compound & space group & case & theory & semilocal ionisation energy [eV] & semilocal electron affinity [eV] \\
\hline
YOI & P4/nmm, No. 129 & (001)-oriented surface & r2SCAN+rVV10 & 6.48 & 2.67 \\
Ba2ZnAsN & P2_1/m, No. 11 & (10-1)-oriented surface & DFT (r2SCAN) & 2.00 & 1.09 \\
Ra3Ga2O5Br2 & I4/mmm, No. 139 & (001)-oriented surface & r2SCAN+rVV10 & 6.99 & 5.85 \\
TlAlSi2As4 & Ima2, No. 46 & (100)-oriented surface, atoms: as cut & r2SCAN+rVV10 & 4.00 & 2.96 \\
CuAlTe2 & I-42d & (110) surface & r2SCAN+rVV10 & 4.99 & 3.31 \\
SbO(PO4) & C2/c, No. 15 & (110)-oriented surface, atoms: as cut & r2SCAN+rVV10 & 11.41 & 7.63 \\
Hg4Se3S5O28 & P1 & (010) surface & r2SCAN+rVV10 & 8.81 & 6.10 \\
TlAlS2 & C2/c, No. 15 & (100)-oriented surface & DFT (r2SCAN) & 6.34 & 3.84 \\
CsSbO3 & R-3, No. 148 & (0001)-oriented surface, atoms: as cut & r2SCAN+rVV10 & 4.04 & 0.93 \\
ordered BeTe0.5Se0.5 & Pna2_1, No. 33 & (010)-oriented surface & DFT (r2SCAN) & 5.61 & 2.52 \\
ThNBr & P4/nmm & (001) surface & r2SCAN+rVV10 & 6.23 & 3.34 \\
PbCu2SiS4 & P3_121, No. 152 & (0001)-oriented surface, against: CdTe & r2SCAN+rVV10 & 4.66 & 3.13 \\
PbIBr & P-3m1, No. 164 & (0001)-oriented surface & r2SCAN+rVV10 & 6.62 & 3.88 \\
Li3TcO5 & P-1, No. 2 & (001)-oriented surface & r2SCAN+rVV10 & 6.76 & 4.91 \\
RbKCuP & Pbcm, No. 57 & (100)-oriented surface & r2SCAN+rVV10 & 1.29 & -0.05 \\
Hf2Br6Cl & C2/m, No. 12 & (010)-oriented surface, against: TiO2 & r2SCAN+rVV10 & 5.10 & 4.61 \\